| Formula | Space group | Case | Method | Ionization potential (IP) [eV] |
|---|---|---|---|---|
| diamond cubic Si | - | (110) facet, 5.8 Å thick hydrogen-passivated film | rSCAN | 5.05 |
| SnHfO4 | P2_1/c | (001) facet, 8.0 Å slab | DFT-PBEsol | 6.60 |